## 4H-silicon carbide, pair made of antisite Si on the C sublattice and antisite Si on the C sublattice (SiC–SiC), 4H polytype, charge 0, Cs symmetry, local vibrational mode: the 2nd highest of 5, mainly a stretch of Si-Si, in a phonon gap
DFT (r2SCAN) results
largest single-atom fractional contribution to the kinetic energy of the mode among 4 nearby silicon atoms: 0.35
mode kinetic energy fraction on the defect Si: 0.14
fractional contribution to the mode's kinetic energy from one Si neighbor 2.15 Å from the defect Si (top contributor of 2 such neighbors): 0.11
fraction of the mode's kinetic energy on a nearby Si atom (2nd largest contribution among 4 such atoms): 0.09
fractional contribution to the mode kinetic energy from the lesser contributor of 2 silicon atoms 2.15 Å from the defect's silicon: 0.08
modal KE fraction (nearby Si, 3rd highest value of 4): 0.07

## tetragonal germania, pair made of interstitial H and Al on the Ge site (H_i–Al_Ge), charge 0, C1 symmetry, local vibrational mode: the 2nd highest of 4, a bend or wag of H across its bond to O
DFT (r2SCAN) results
mode kinetic energy fraction on the defect H: 0.96
fractional contribution to the kinetic energy of the mode from one oxygen atom located 0.98 Å from the defect hydrogen: 0.03
angle between the c axis and the displacement of the defect H atom: 84 °

## zinc-blende SiGe [F-43m], pair made of a vacant Si site and C on the Si site (VSi–CSi), an ordered alloy, charge +1, Cs symmetry, local vibrational mode: the 3rd highest of 3
DFT (r2SCAN) results
remark: the cell may be too small; may depend on the cell's size and k-points
mode kinetic energy fraction on the defect C: 0.91
fractional contribution to the mode kinetic energy from a Ge neighbour 2.13 Å away from the C of the defect: 0.03
displacement angle θ relative to ⟨111⟩ (defect C): 6 °

## zinc-blende indium phosphide, pair made of S on the P site and antisite P on the In sublattice (SP–PIn), charge +1, C3v symmetry, local vibrational mode: the 6th highest of 6 found about its light atoms, 2-fold degenerate, in a phonon gap
DFT (r2SCAN) results
remark: further local modes may be missing
mode kinetic energy fraction on the defect P: 0.13
mode kinetic energy fraction on the defect S: 0.09
fraction of the mode's kinetic energy on one P atom 2.27 Å from the defect P (largest among 3 such atoms): 0.06
mode kinetic energy fraction on the 2nd largest contributor of the 3 P neighbors 2.27 Å from the defect's P: 0.05
kinetic energy distribution (KED) fraction for the most strongly contributing of 3 In atoms located 2.52 Å from the defect S: 0.05
proportion of the vibrational mode's kinetic energy carried by an In neighbour 2.52 Å away from the S of the defect (2nd greatest share of 3 such neighbours): 0.05

## hexagonal gallium nitride, pair made of a vacant Ga site and Al on the Ga site (VGa–AlGa), charge -2, C1 symmetry, local vibrational mode: the 3rd highest of 5 found about its light atoms, in a phonon gap
DFT (r2SCAN) results
fractional contribution to the kinetic energy of the mode from one nitrogen atom located 1.90 Å from the defect aluminum: 0.02
angle between the c axis and the displacement of the defect Al atom: 74 °